First-principles data

When SrCoRuGe2 (I-4m2) is calculated with HSE06 (remark: without LO-TO splitting), the highest optical phonon frequency at Γ is 316 cm-1.
We ran r²SCAN+rVV10 on WMo2Se2Te4 (P3m1) (-1% biaxial strain parallel to (0001)) (remark: without LO-TO splitting) and found that its highest optical phonon frequency at Γ is 297 cm-1.